Simulation summary

We ran RPBE//r²SCAN+rVV10 on the etch step (*N)3Si(NH2) + HF(g) + NH3(g) → (*N)2SiF(NH2) + *NH + NH3(g) (HF breaking the Si-N back bond, with NH3 as the proton's relay) on amorphous Si<sub>3</sub>N<sub>4</sub> substrate covered with NH<sub>2</sub> at 4.3 per nm² and NH at 4.3 per nm² (at the silicon atom originally bound to nitrogen at 1.73, 1.73, 1.79 and 1.79 Å, with the 1.79 Å bond being cleaved, 1.16 nm² slab model) (remark: r2SCAN+rVV10 missed its lab check on barriers; a higher saddle may lie on the way; a lower path may exist; its edge-sharing tetrahedra may be unusually reactive; one patch of a glass that a learned potential made; one site of one small amorphous model; other bonds change too; the product has a lower form; the saddle covers only a later part of the step; the saddle covers only part of the step; the surface is metastable, as it has a lower form) and found that its reverse activation energy from an intermediate is 0.52 eV.

When the etch step *OH + *OH → *O + H2O(g) (H2O forming from OH and a neighbouring OH; once the site has reacted with 2 HBr) on clean hexagonal La<sub>2</sub>O<sub>3</sub>(0001) (periodic slab with a lateral area of 1.20 nm²) is calculated with rev-vdW-DF2//r²SCAN+rVV10 (remark: not checked against measurements; the initial surface may have a lower form; the product is barely a minimum), the reverse barrier from the adsorbed products is 0.01 eV.

We ran RPBE//r²SCAN+rVV10 on the etch step (*O)SiF3 + H2O(g) + H2O(g) → *OH + H2O(g) + SiF3(OH)(g) (H2O breaking the last Si-O back bond, with a second H2O as the proton's relay; once the site has reacted with 2 HF) on α-cristobalite SiO<sub>2</sub>(101) surface with 4.9 single silanols/nm² (periodic slab with a lateral area of 1.63 nm²) (remark: r2SCAN+rVV10 missed its lab check on barriers; a higher saddle may lie on the way; the saddle covers only a later part of the step; the saddle covers only part of the step) and found that its reverse barrier from the adsorbed products is 1.28 eV.

We ran ωB97M-V//r²SCAN+rVV10 on the etch step *HfBr2 + HBr(g) → *HfBr2-Br + H (on 1 O), where Br is shared with Hf (HBr splitting its H-Br bond; once the site has reacted with 2 HBr) on bare monoclinic HfO2(001) (1.06 nm² cell) (remark: not checked against measurements; other bonds change too; the product isn't quite the equation's; the surface is metastable, as it has a lower form) and found that its activation barrier in the reverse direction is 1.29 eV.

We ran r²SCAN+rVV10 on the reaction OH* + H* → H2O(g) (recombinative desorption) at an adatom and the nearest rest atom (N-H and Ga-OH) on otherwise H-covered GaN(0001)-2×2 with N adatoms (1.05 nm² cell) (remark: this method missed its lab check on barriers; other bonds change too; the saddle may be that of another motion) and found that its reverse barrier from the adsorbed products is 2.60 eV and its maximum uphill energy along the full pathway through desorption, from any state to any later one is 3.61 eV.

When an O vacancy near the interface of HfO2/SiO2 on Si(110) (2.0 Å into the amorphous SiO2 from interface 3, the second interface of SiO2 with HfO2, total charge +1, reaction: H in the O vacancy → the vacancy + H on a nearby anion) is calculated with DFT-r2SCAN (remark: one path at one site in one model; the products have a lower arrangement; not checked against measurements), the energy of the transition state relative to the final state is 0.34 eV and the energy difference between final and initial states, E<sub>f</sub> − E<sub>i</sub> is 2.33 eV.

We ran HISS on an O vacancy near the interface of SiO<sub>2</sub> on 4H-SiC, polar (0001)/(000-1) faces (3.1 Å into the amorphous SiO2 from interface 1, the Si face, (0001), of 4H-SiC against SiO2, total charge 0, reaction: Si-Si + a free H atom → Si• + H-Si, or a bridge of H) (remark: one path at one site in one model; not checked against measurements) and found that its energy of the transition state relative to the final state is 2.38 eV.

We ran r²SCAN+rVV10 on the etch step (*Si)3SiF + NF3(g) → (*Si)2SiF2 + *Si(NF2) (NF3 breaking the Si-Si back bond) on Si(111) with one F on each top Si atom (lateral cell area of 1.15 nm²) (remark: this method missed its lab check on barriers; a lower path may exist; a structure isn't fully relaxed; its electronic state is in doubt; the path was followed in a higher electronic state; the saddle covers only part of the step) and found that its reverse activation energy from an intermediate is 1.52 eV.

We ran DFT-HSE06 on a Si dangling bond (backed by two N and one O) near the interface of Si4O5N2 on Si(001) (1.9 Å into the amorphous Si4O5N2 from interface 1, total charge 0, reaction: Si-H + H2S → Si-SH + H2) (remark: one path at one site in one model; an end point may not be fully relaxed; the products have a lower arrangement; not checked against measurements) and found that its energy of the transition state relative to the final state is 2.04 eV and its energy difference between final and initial states, E<sub>f</sub> − E<sub>i</sub> is 0.26 eV.

We ran RPBE//r²SCAN+rVV10 on the etch step *AlCl2 + Cl2(g) → *AlCl2-Cl + Cl (on 1 Al and 1 N), where Cl is shared with Al (Cl2 splitting its Cl-Cl bond; once the site has reacted with 2 Cl2) on bare (10-10) facet of AlN (lateral cell area of 0.93 nm²) (remark: not checked against measurements; a barrierless path may exist; a higher saddle may lie on the way; a lower path may exist; other bonds change too; the product is barely a minimum; the product isn't quite the equation's; the saddle covers only a later part of the step; the saddle covers only part of the step) and found that its activation barrier in the reverse direction is 0.00 eV.

We ran r²SCAN+rVV10 on a Ge dangling bond (backed by three Ge) near the interface of GeO2 on Ge(111) (1.0 Å into the Ge from interface 1, total charge 0, reaction: Ge• + H2 → Ge-H + H) (remark: one path at one site in one model; the released atom ends up bonded, not free; may include a change elsewhere in the stack; not checked against measurements) and found that its energy of the transition state relative to the final state is 0.83 eV.

When the etch step (*Ge)GeBr3 + HBr(g) → *GeH + GeBr4(g) (HBr breaking the last Ge-Ge back bond; once the site has reacted with 2 Br2) on (2×1)-reconstructed Ge(100) surface with each dimer atom capped by a single Br (periodic slab with a lateral area of 1.28 nm²) is calculated with HSE06-D3(BJ)//r²SCAN+rVV10 with a ωB97M-V cluster correction (remark: r2SCAN+rVV10 missed its lab check on barriers; a barrierless path may exist; a higher saddle may lie on the way; includes the strain of a crowded layer; may include the relief of strain in an etched pit; other bonds change too; the saddle covers only a later part of the step; the saddle covers only part of the step), the reverse barrier from the adsorbed products is 2.59 eV.